Calculated properties

| Compound | Space group | System | Functional | Remark | Result |
|---|---|---|---|---|---|
| cubic Ti3MoN4 | #217 | neutral nitrogen-site vacancy (V_N), N-rich growth conditions | r²SCAN | - | formation energy 1.48 eV |
| cubic BaFeO3 | - | - | two-component LDA | - | positron lifetime in the perfect crystal 130 ps |
| SnSbSe2S2 | P-3m1 | - | r2SCAN+rVV10 | - | formation energy -0.34 eV/atom |
| triclinic CaScAl3O7 | #2 | - | HSEsol | - | formation energy -3.31 eV/atom |
| Y3AuO6 | C2/m | neutral O vacancy, O-rich | r²SCAN | - | formation energy 2.60 eV |
| ZnGa2O4 spinel (1 0 0) | - | - | band alignment in G0W0 (on r2SCAN's bands) | - | ionisation energy by G0W0 8.28 eV; electron affinity by G0W0 at the most stable face 3.22 eV |
| hexagonal WSi2N4 (0001) | #194 | slab: large | r²SCAN | - | adsorption energy of O by r2SCAN 3.42 eV |
| monoclinic RbNaGe2O5 | #14 | - | r2SCANh | - | magnetic moment 0.00 μB/atom |
| Li2MgCdAl2P4 | I-4 | - | r²SCAN | - | magnetic moment 0.00 μB/atom |
| tetragonal HfTiSb (1 1 2) | #139 | - | r²SCAN | - | work function 4.01 eV |
| hexagonal ZrGe2 (10-11) | #180 | - | r²SCAN | - | surface energy 1.06 J/m2 |
| hexagonal MgReCN (10-13) | #186 | - | r2SCAN+rVV10 | may be polar | surface energy 2.86 J/m2 |
| triclinic HgZn2SiS5 | #1 | phosphorus replacing sulfur (P_S) | r2SCAN+rVV10, against HSE06's band edges | - | defect's donor level, below the conduction-band bottom 2.09 eV; defect's acceptor level, above the valence-band top 1.00 eV; defect's deepest level, from the nearer band edge 1.00 eV; peak energy of the acceptor's emission 1.91 eV; defect's classical barrier to capture 2.32 eV |
| tetragonal WMn4Ni8Cd8 | #83 | - | r²SCAN | - | volume 16.7 Å³/atom |
| monoclinic PbCe2ThGe4O16 | #5 | - | r²SCAN | - | shear modulus 59 GPa; Young's modulus 159 GPa |
| orthorhombic BiGaO3 | #36 | - | DD-RSH-CAM with spin-orbit coupling | - | calculated band gap 4.43 eV |
| orthorhombic ZnGe2Se3 | #59 | - | r²SCAN | - | formation energy -0.37 eV/atom |
| TiNb6Se13 | P63/m | - | r2SCAN+rVV10 | - | calculated band gap 0.00 eV |
| trigonal SrNiCu | #164 | - | r2SCAN+rVV10 | - | formation energy 0.13 eV/atom |
| triclinic La8PdTa7O31F | #1 | - | r2SCANh | - | calculated band gap 2.18 eV |
| monoclinic InGaI3 | #11 | - | r2SCAN+rVV10 | - | formation energy -0.47 eV/atom |
| Fe6SnSe14 | P-1 | no spin | r2SCAN+rVV10 | - | volume 17.7 Å³/atom |
| TiGe2O6 | Pbcn | - | r²SCAN | - | formation energy -2.29 eV/atom |
| rhombohedral Mo6CuZn3N2 | #155 | neutral nitrogen-site vacancy (V_N), N-rich growth conditions | r²SCAN | - | formation energy 1.74 eV |